## H-passivated Si(001)-(2×1) with −1.5% biaxial in-plane strain, neutral Te atom on Si's site, surface supercell of 2.29 nm²
HSE06-D3(BJ)//r²SCAN+rVV10 results
remark: r2SCAN+rVV10 missed its lab check; its electronic state is in doubt
surface-layer segregation energy, referenced to the ninth layer, negative if favourable: -0.97 eV
E(layer 2) − E(layer 9): -0.35 eV
ΔE(9→3) between dimer rows, negative when favorable: 0.07 eV
segregation energy from the ninth to the fourth atomic layer (between the dimer rows), negative if favourable: -0.04 eV
E_seg(9→4), site below a dimer row, negative = favourable: 0.20 eV
segregation energy from the ninth to the sixth atomic layer, negative if favourable: 0.01 eV

## clean 2×1-reconstructed diamond(001), neutral Al atom on C's site, surface supercell of 1.01 nm²
RPBE//r²SCAN+rVV10 results
remark: r2SCAN+rVV10 missed its lab check; its electronic state is in doubt
surface-layer segregation energy, referenced to the ninth layer, negative if favourable: -6.06 eV
ΔE(9→3) between dimer rows, negative when favorable: -2.63 eV
segregation energy from the ninth to the sixth atomic layer, negative if favourable: -0.20 eV

## clean Si(001)-(2×1) modelled with a four-dimer supercell, neutral S atom on Si's site, surface supercell of 1.18 nm²
r²SCAN+rVV10 results
remark: this method missed its lab check
surface-layer segregation energy, referenced to the ninth layer, negative if favourable: -3.12 eV
E(layer 2) − E(layer 9): -1.23 eV
ΔE(9→3) between dimer rows, negative when favorable: -0.20 eV
segregation energy from layer 9 to layer 3 (beneath a dimer row), negative if favorable: -1.24 eV

## clean Si(001)-(2×1) under +3.0% biaxial strain, neutral Al atom on Si's site, surface supercell of 2.51 nm²
HSE06-D3(BJ)//r²SCAN+rVV10 results
remark: r2SCAN+rVV10 missed its lab check; a bare dimer is flat rather than buckled in some state; a structure isn't fully relaxed; its electronic state is in doubt; on this stretched face a flat dimer may be lower; the reference has a trapped carrier, so it depends on that one's depth
surface-layer segregation energy, referenced to the ninth layer, negative if favourable: -1.39 eV
E(layer 2) − E(layer 9): -0.85 eV
ΔE(9→3) between dimer rows, negative when favorable: -0.73 eV
segregation energy from the ninth to the fourth atomic layer (between the dimer rows), negative if favourable: -0.49 eV
segregation energy from the ninth to the sixth atomic layer, negative if favourable: -0.20 eV